Formula, Space group, Method, Remark, ΔEf [eV atom⁻¹]
Ba4AsBr5, Immm, DFT-r2SCAN, -, -2.35
calcium silver arsenide Ca₂AgAs, "Fm3̄m, no. 225", PET-MAD-S 1.6 (machine-learned potential), -, -0.79
La2AsO2, I4/mmm, DFT (LDA), -, -2.88
Hg₂Mg₄Te₅S, "P1, no. 1", PET-OMAD-S (machine-learned potential), -, -0.63
HgCs₂ClBr₃, "Immm, no. 71", r2SCAN+rVV10+SOC, -, -1.65
cobalt tin silicide Co₂SnSi₂, "P3̄m1, no. 164", DFT-r2SCAN, -, -0.03
Rh7In, Fm-3m, DFT-PBEsol, -, -0.07
HfTi2Si6, C222, AM05, -, -0.66
GaTi₄C₂As, "P6̄m2, no. 187", DFT-HSE06, doubtful: it includes the strain energy of another functional's geometry, -0.96
YCd₅ intermetallic, "F4̄3m, no. 216", MACE-MPA-0 (machine-learned potential), -, -0.09
Au₄Sc₂HgAgSi₄, "Imm2, no. 44", rMS-RPBEl, -, -0.34
cesium tin lead antimonide Cs₄Sn₃PbSb₄, "P3m1, no. 156", PET-MAD-S 1.6 (machine-learned potential), -, -0.46
BeMg2O3, Imm2, DFT (LDA), doubtful: it includes the strain energy of another functional's geometry, -2.93
Nb₂CrCu intermetallic, "Fm3̄m, no. 225", r2SCAN+rVV10, doubtful: it includes the strain energy of another functional's geometry, 0.21
Cs₄Sr₄AsPBi₂, "I4mm, no. 107", r2SCAN+SOC, -, -0.92
CeSH, P63/mmc, MACE-MPA-0 (machine-learned potential), -, -1.51
LiAg, Fd-3m, DFT-HSE06, doubtful: it includes the strain energy of another functional's geometry, -0.13
hafnium zirconium tin carbide HfZrSnC, "P6₃mc, no. 186", DFT-HSE06, -, -0.90
K2NaSc3Se6, Cm, r2SCAN+D3(BJ), doubtful: it includes the strain energy of another functional's geometry, -1.87
PtHfSrBaO₆, "Cm, no. 8", WC, doubtful: it includes the strain energy of another functional's geometry, -2.54
VNi₅ intermetallic, "P4/mmm, no. 123", MACE-MPA-0 (machine-learned potential), -, -0.05
Ta₂W₄Mo intermetallic, "R3̄m, no. 166", r2SCAN+SOC, -, -0.13
Al₅GaN₄P₂, "P3m1, no. 156", PBEsol+D3(BJ), doubtful: it includes the strain energy of another functional's geometry, -0.95
zirconium tin telluride ZrSn₂Te₆, "R3̄, no. 148", optB88-vdW, doubtful: it includes the strain energy of another functional's geometry, -0.31